Ti<sub>3</sub>TaO<sub>8</sub> (P2, No. 3), (0 0 1) surface plane, terminated by 2 O over Ti, Ti, 2 O, 2 O and Ti, from the bulk band edges | HSE06 hybrid DFT | ionization energy 5.22 eV
InSb<sub>2</sub>Se<sub>3</sub> (P-3m1, No. 164), (0001) surface plane, terminated by Se over In | r2SCAN+rVV10 | cleavage energy 17.8 meV Å⁻² | isotropic part of the surface stress tensor (positive for tension) 0.2 N/m